Calculated properties

Within r²SCAN, Ti4RhIr (P4/mmm) is found to have an average net Bader charge per Ti atom of 0.93 e, an average net Bader charge per Rh atom of -1.61 e and an average net Bader charge per Ir atom of -1.81 e.
Within r²SCAN, silver vanadium trioxide (Cmcm, no. 63) is found to have an electron effective mass along the a axis of 1.0 m_0, an electron effective mass along c of 1.3 m_0 and a b-axis electron effective mass of 4.0 m_0.
Within r²SCAN, Pd2SbTe3 (P-3m1) is found to have a first-neighbor distance r(Pd–Te) of 2.68 Å and a first-neighbor distance r(Pd–Sb) of 2.76 Å.
Within r²SCAN, tantalum ruthenium boride (TaRuB) (Pbam, no. 55) is found to have a plasma energy of 2.74 eV, a vF,rms of 2.59 ×10⁵ m/s, a ρ0 × λ of 18.2 ×10⁻¹⁶ Ω m², a smallest intraband plasma frequency of 1.43 eV, a largest principal plasma frequency of 4.20 eV and a resistivity scaling figure of merit ρλ for the best axis of 8.26 ×10⁻¹⁶ Ω m².
Rb2SnAsH (P2_1/m, no. 11) was studied in r2SCAN+rVV10, where its E_f equals -0.4 eV atom⁻¹.
Within r2SCAN+rVV10, francium rubidium titanium selenide (FrRbTiSe3) (C2/m, no. 12) is found to have an E_f of -1.5 eV atom⁻¹.
Within r2SCAN+U, double perovskite Sr2CoUO6 is found to have a largest magnetic moment from the spin density integrated over an atomic sphere of 2.61 μB, an average spin splitting within 1 eV below the valence band maximum of 0.020 eV, an average spin splitting in the lowest 1 eV of unoccupied states of 0.005 eV and a stabilization energy of the best altermagnetic state over the best competing magnetic state of -0.1 meV per magnetic atom.
NiRhIr4 (P4/mmm) was studied in r²SCAN, where its Ni-3d N(EF) per eV per Ni atom equals 0.93, its Rh-4d N(EF) per eV per Rh atom equals 0.85 and its Ir-5d N(EF) per eV per Ir atom equals 0.91.